Computed values

When electrons in ZrNI (R-3m) is calculated with HSE06+SOC, the 300 K Seebeck coefficient when doped to 1e+18 carriers per cubic centimeter is -577 μV/K, the 300 K Seebeck coefficient when doped to 1e+19 carriers per cubic centimeter is -378 μV/K, the 300 K Seebeck coefficient when doped to 1e+20 carriers per cubic centimeter is -181 μV/K and the 300 K Seebeck coefficient when doped to 1e+21 carriers per cubic centimeter is -31 μV/K. We ran HSE06+SOC on n-type carriers in tetragonal yttrium oxyfluoride and found that its 300 K Seebeck coefficient when doped to 1e+18 carriers per cubic centimeter is -416 μV/K, its 300 K Seebeck coefficient when doped to 1e+19 carriers per cubic centimeter is -224 μV/K and its 300 K Seebeck coefficient when doped to 1e+20 carriers per cubic centimeter is -74 μV/K. When n-type carriers in Cu₂MgSnSe₄ (copper magnesium tin selenide) (P-42m) is calculated with r2SCAN+SOC (remark: The undoped crystal's own electrons and holes change the coefficient by 10 μV/K or more up to 10¹⁹ per cm³ at 300 K, up to 10²⁰ at 600 K and up to 10²⁰ at 900 K, and the second set's often at heavier doping and lower temperature too. Those values, of which some even have their sign reversed, hang on the overlap, and on giving electrons and holes the same relaxation time. r2SCAN can close a real gap. HSE06 gives these bands a gap of 0.40 eV), the 300 K Seebeck coefficient when doped to 1e+18 carriers per cubic centimeter is 6 μV/K, the 300 K Seebeck coefficient when doped to 1e+19 carriers per cubic centimeter is -2 μV/K and the 300 K Seebeck coefficient when doped to 1e+20 carriers per cubic centimeter is -41 μV/K. We ran HSE06+SOC on n-type carriers in CaGa₂ (P6₃/mmc) and found that its 300 K Seebeck coefficient when doped to 1e+18 carriers per cubic centimeter is -10 μV/K, its 300 K Seebeck coefficient when doped to 1e+19 carriers per cubic centimeter is -10 μV/K, its 300 K Seebeck coefficient when doped to 1e+20 carriers per cubic centimeter is -11 μV/K and its 300 K Seebeck coefficient when doped to 1e+21 carriers per cubic centimeter is -19 μV/K. When n-type carriers in H₈Li₃N₄Na (I-4) is calculated with r2SCAN+SOC, the 300 K Seebeck coefficient when doped to 1e+18 carriers per cubic centimeter is -417 μV/K, the 300 K Seebeck coefficient when doped to 1e+19 carriers per cubic centimeter is -225 μV/K and the 300 K Seebeck coefficient when doped to 1e+20 carriers per cubic centimeter is -76 μV/K. When holes in B₂Ir₂Sr (Fddd) is calculated with HSE06+SOC, the 300 K Seebeck coefficient when doped to 1e+18 carriers per cubic centimeter is 7 μV/K, the 300 K Seebeck coefficient when doped to 1e+19 carriers per cubic centimeter is 7 μV/K, the 300 K Seebeck coefficient when doped to 1e+20 carriers per cubic centimeter is 8 μV/K and the 300 K Seebeck coefficient when doped to 1e+21 carriers per cubic centimeter is 18 μV/K. We ran r2SCAN+SOC on electrons in Y3Ga5TiO14 (P321) and found that its 300 K Seebeck coefficient when doped to 1e+18 carriers per cubic centimeter is -684 μV/K, its 300 K Seebeck coefficient when doped to 1e+19 carriers per cubic centimeter is -486 μV/K, its 300 K Seebeck coefficient when doped to 1e+20 carriers per cubic centimeter is -288 μV/K and its 300 K Seebeck coefficient when doped to 1e+21 carriers per cubic centimeter is -85 μV/K. When n-type carriers in tetragonal Ruddlesden-Popper Hf₂O₇Sr₃ is calculated with r2SCAN+SOC, the 300 K Seebeck coefficient when doped to 1e+18 carriers per cubic centimeter is -476 μV/K, the 300 K Seebeck coefficient when doped to 1e+19 carriers per cubic centimeter is -279 μV/K, the 300 K Seebeck coefficient when doped to 1e+20 carriers per cubic centimeter is -95 μV/K and the 300 K Seebeck coefficient when doped to 1e+21 carriers per cubic centimeter is -23 μV/K. We ran HSE06 on electrons in DyMoB4 (Pbam) and found that its 300 K Seebeck coefficient when doped to 1e+18 carriers per cubic centimeter is -556 μV/K, its 300 K Seebeck coefficient when doped to 1e+19 carriers per cubic centimeter is -360 μV/K, its 300 K Seebeck coefficient when doped to 1e+20 carriers per cubic centimeter is -182 μV/K and its 300 K Seebeck coefficient when doped to 1e+21 carriers per cubic centimeter is -63 μV/K. When n-type carriers in Ag₄P₁₀Sn (R3m) is calculated with HSE06+SOC, the 300 K Seebeck coefficient when doped to 1e+18 carriers per cubic centimeter is -52 μV/K, the 300 K Seebeck coefficient when doped to 1e+19 carriers per cubic centimeter is -97 μV/K and the 300 K Seebeck coefficient when doped to 1e+20 carriers per cubic centimeter is -28 μV/K. We ran r2SCAN+SOC on electrons in Sr6CdSn(BO3)6 (R-3) and found that its 300 K Seebeck coefficient when doped to 1e+18 carriers per cubic centimeter is -424 μV/K, its 300 K Seebeck coefficient when doped to 1e+19 carriers per cubic centimeter is -232 μV/K and its 300 K Seebeck coefficient when doped to 1e+20 carriers per cubic centimeter is -79 μV/K. When electrons in Rb3OBr (Pm-3m) is calculated with r2SCAN+SOC (remark: The undoped crystal's own electrons and holes change the coefficient by 10 μV/K or more up to 10¹⁸ per cm³ at 900 K, and the second set's often at heavier doping and lower temperature too. Those values hang on the gap, and on giving electrons and holes the same relaxation time. r2SCAN usually makes a gap too narrow. HSE06 gives these bands a gap of 1.61 eV), the 300 K Seebeck coefficient when doped to 1e+18 carriers per cubic centimeter is -365 μV/K, the 300 K Seebeck coefficient when doped to 1e+19 carriers per cubic centimeter is -178 μV/K and the 300 K Seebeck coefficient when doped to 1e+20 carriers per cubic centimeter is -53 μV/K. When holes in ZnGeN₂ (zinc germanium nitride) (P2₁/c) is calculated with HSE06+SOC, the 300 K Seebeck coefficient when doped to 1e+18 carriers per cubic centimeter is 614 μV/K, the 300 K Seebeck coefficient when doped to 1e+19 carriers per cubic centimeter is 416 μV/K, the 300 K Seebeck coefficient when doped to 1e+20 carriers per cubic centimeter is 223 μV/K and the 300 K Seebeck coefficient when doped to 1e+21 carriers per cubic centimeter is 78 μV/K. When n-type carriers in MgO₆Sc₂Sn (R3) is calculated with HSE06+SOC, the 300 K Seebeck coefficient when doped to 1e+18 carriers per cubic centimeter is -410 μV/K, the 300 K Seebeck coefficient when doped to 1e+19 carriers per cubic centimeter is -219 μV/K and the 300 K Seebeck coefficient when doped to 1e+20 carriers per cubic centimeter is -73 μV/K. When electrons in Ag2Te2O7 (Imma) is calculated with HSE06+SOC, the 300 K Seebeck coefficient when doped to 1e+18 carriers per cubic centimeter is -408 μV/K, the 300 K Seebeck coefficient when doped to 1e+19 carriers per cubic centimeter is -215 μV/K and the 300 K Seebeck coefficient when doped to 1e+20 carriers per cubic centimeter is -69 μV/K. When holes in AuRhS₂ (R-3m) is calculated with r2SCAN+SOC (remark: The undoped crystal's own electrons and holes change the coefficient by 10 μV/K or more up to 10¹⁸ per cm³ at 600 K and up to 10¹⁹ at 900 K, and the second set's often at heavier doping and lower temperature too. Those values, of which some even have their sign reversed, hang on the gap, and on giving electrons and holes the same relaxation time. r2SCAN usually makes a gap too narrow. HSE06 gives these bands a gap of 1.53 eV), the 300 K Seebeck coefficient when doped to 1e+18 carriers per cubic centimeter is 690 μV/K, the 300 K Seebeck coefficient when doped to 1e+19 carriers per cubic centimeter is 491 μV/K, the 300 K Seebeck coefficient when doped to 1e+20 carriers per cubic centimeter is 292 μV/K and the 300 K Seebeck coefficient when doped to 1e+21 carriers per cubic centimeter is 94 μV/K. When n-type carriers in Ba₃O₉SrTa₂ (P6₃/mmc) is calculated with HSE06+SOC, the 300 K Seebeck coefficient when doped to 1e+18 carriers per cubic centimeter is -564 μV/K, the 300 K Seebeck coefficient when doped to 1e+19 carriers per cubic centimeter is -370 μV/K, the 300 K Seebeck coefficient when doped to 1e+20 carriers per cubic centimeter is -210 μV/K and the 300 K Seebeck coefficient when doped to 1e+21 carriers per cubic centimeter is -98 μV/K. When holes in AsSeTe (C2/m) is calculated with HSE06+SOC, the 300 K Seebeck coefficient when doped to 1e+18 carriers per cubic centimeter is 275 μV/K, the 300 K Seebeck coefficient when doped to 1e+19 carriers per cubic centimeter is 126 μV/K, the 300 K Seebeck coefficient when doped to 1e+20 carriers per cubic centimeter is 114 μV/K and the 300 K Seebeck coefficient when doped to 1e+21 carriers per cubic centimeter is 25 μV/K. When n-type carriers in Mg₂O₆TeZn (R3) is calculated with HSE06+SOC, the 300 K Seebeck coefficient when doped to 1e+18 carriers per cubic centimeter is -369 μV/K, the 300 K Seebeck coefficient when doped to 1e+19 carriers per cubic centimeter is -182 μV/K and the 300 K Seebeck coefficient when doped to 1e+20 carriers per cubic centimeter is -53 μV/K. When holes in AgAlCd₂O₄ (I-42m) is calculated with HSE06+SOC, the 300 K Seebeck coefficient when doped to 1e+18 carriers per cubic centimeter is 725 μV/K, the 300 K Seebeck coefficient when doped to 1e+19 carriers per cubic centimeter is 527 μV/K, the 300 K Seebeck coefficient when doped to 1e+20 carriers per cubic centimeter is 330 μV/K and the 300 K Seebeck coefficient when doped to 1e+21 carriers per cubic centimeter is 145 μV/K. We ran r2SCAN+SOC on n-type carriers in GeO (germanium monoxide) (Pca2₁) and found that its 300 K Seebeck coefficient when doped to 1e+18 carriers per cubic centimeter is -602 μV/K, its 300 K Seebeck coefficient when doped to 1e+19 carriers per cubic centimeter is -406 μV/K, its 300 K Seebeck coefficient when doped to 1e+20 carriers per cubic centimeter is -225 μV/K and its 300 K Seebeck coefficient when doped to 1e+21 carriers per cubic centimeter is -93 μV/K. We ran r2SCAN+SOC on n-type carriers in K₂Mg(CO₃)₂ (potassium magnesium carbonate) (R-3m) and found that its 300 K Seebeck coefficient when doped to 1e+18 carriers per cubic centimeter is -510 μV/K, its 300 K Seebeck coefficient when doped to 1e+19 carriers per cubic centimeter is -314 μV/K, its 300 K Seebeck coefficient when doped to 1e+20 carriers per cubic centimeter is -136 μV/K and its 300 K Seebeck coefficient when doped to 1e+21 carriers per cubic centimeter is -35 μV/K. We ran r2SCAN+SOC on holes in BeS₂Zn (Pna2₁) and found that its 300 K Seebeck coefficient when doped to 1e+18 carriers per cubic centimeter is 543 μV/K, its 300 K Seebeck coefficient when doped to 1e+19 carriers per cubic centimeter is 349 μV/K, its 300 K Seebeck coefficient when doped to 1e+20 carriers per cubic centimeter is 174 μV/K and its 300 K Seebeck coefficient when doped to 1e+21 carriers per cubic centimeter is 62 μV/K. We ran HSE06+SOC on holes in PdSO₄ (palladium sulfate) (C2/c) (remark: The holes are so heavy that they may hop rather than move in bands, which the calculation assumes) and found that its 300 K Seebeck coefficient when doped to 1e+18 carriers per cubic centimeter is 759 μV/K, its 300 K Seebeck coefficient when doped to 1e+19 carriers per cubic centimeter is 560 μV/K, its 300 K Seebeck coefficient when doped to 1e+20 carriers per cubic centimeter is 363 μV/K and its 300 K Seebeck coefficient when doped to 1e+21 carriers per cubic centimeter is 172 μV/K. We ran HSE06+SOC on n-type carriers in podlesnoite (BaC₂Ca₂F₂O₆) and found that its 300 K Seebeck coefficient when doped to 1e+18 carriers per cubic centimeter is -588 μV/K, its 300 K Seebeck coefficient when doped to 1e+19 carriers per cubic centimeter is -392 μV/K, its 300 K Seebeck coefficient when doped to 1e+20 carriers per cubic centimeter is -206 μV/K and its 300 K Seebeck coefficient when doped to 1e+21 carriers per cubic centimeter is -61 μV/K. We ran r2SCAN+SOC on n-type carriers in Ag₂GeMgSe₄ (I-4) and found that its 300 K Seebeck coefficient when doped to 1e+18 carriers per cubic centimeter is -247 μV/K, its 300 K Seebeck coefficient when doped to 1e+19 carriers per cubic centimeter is -91 μV/K and its 300 K Seebeck coefficient when doped to 1e+20 carriers per cubic centimeter is -29 μV/K. We ran HSE06+SOC on holes in YNiBC (P4/nmm) and found that its 300 K Seebeck coefficient when doped to 1e+18 carriers per cubic centimeter is -3 μV/K, its 300 K Seebeck coefficient when doped to 1e+19 carriers per cubic centimeter is -3 μV/K, its 300 K Seebeck coefficient when doped to 1e+20 carriers per cubic centimeter is -3 μV/K and its 300 K Seebeck coefficient when doped to 1e+21 carriers per cubic centimeter is -3 μV/K. When n-type carriers in CuScTe₂ (R3m) is calculated with HSE06+SOC, the 300 K Seebeck coefficient when doped to 1e+18 carriers per cubic centimeter is -565 μV/K, the 300 K Seebeck coefficient when doped to 1e+19 carriers per cubic centimeter is -368 μV/K, the 300 K Seebeck coefficient when doped to 1e+20 carriers per cubic centimeter is -180 μV/K and the 300 K Seebeck coefficient when doped to 1e+21 carriers per cubic centimeter is -51 μV/K. We ran r2SCAN+SOC on n-type carriers in Sr₂ZnWO₆ (strontium zinc tungstate) (I4/m) and found that its 300 K Seebeck coefficient when doped to 1e+18 carriers per cubic centimeter is -697 μV/K, its 300 K Seebeck coefficient when doped to 1e+19 carriers per cubic centimeter is -499 μV/K, its 300 K Seebeck coefficient when doped to 1e+20 carriers per cubic centimeter is -305 μV/K and its 300 K Seebeck coefficient when doped to 1e+21 carriers per cubic centimeter is -137 μV/K. When holes in Al₃B₄LaO₁₂ (R32) is calculated with r2SCAN+SOC, the 300 K Seebeck coefficient when doped to 1e+18 carriers per cubic centimeter is 574 μV/K, the 300 K Seebeck coefficient when doped to 1e+19 carriers per cubic centimeter is 377 μV/K, the 300 K Seebeck coefficient when doped to 1e+20 carriers per cubic centimeter is 194 μV/K and the 300 K Seebeck coefficient when doped to 1e+21 carriers per cubic centimeter is 78 μV/K. When n-type carriers in shandite Co₃InS₂Sn is calculated with r2SCAN+SOC (remark: The undoped crystal's own electrons and holes change the coefficient by 10 μV/K or more up to 10¹⁹ per cm³ at 300 K, up to 10²⁰ at 600 K and up to 10²¹ at 900 K, and the second set's often at heavier doping and lower temperature too. Those values, of which some even have their sign reversed, hang on the gap, and on giving electrons and holes the same relaxation time. r2SCAN usually makes a gap too narrow. HSE06 gives these bands a gap of 0.62 eV), the 300 K Seebeck coefficient when doped to 1e+18 carriers per cubic centimeter is 17 μV/K, the 300 K Seebeck coefficient when doped to 1e+19 carriers per cubic centimeter is -473 μV/K, the 300 K Seebeck coefficient when doped to 1e+20 carriers per cubic centimeter is -368 μV/K and the 300 K Seebeck coefficient when doped to 1e+21 carriers per cubic centimeter is -180 μV/K. When electrons in tetragonal SrTiO3 (I4/mcm) is calculated with r2SCAN+SOC, the 300 K Seebeck coefficient when doped to 1e+18 carriers per cubic centimeter is -612 μV/K, the 300 K Seebeck coefficient when doped to 1e+19 carriers per cubic centimeter is -414 μV/K, the 300 K Seebeck coefficient when doped to 1e+20 carriers per cubic centimeter is -226 μV/K and the 300 K Seebeck coefficient when doped to 1e+21 carriers per cubic centimeter is -83 μV/K.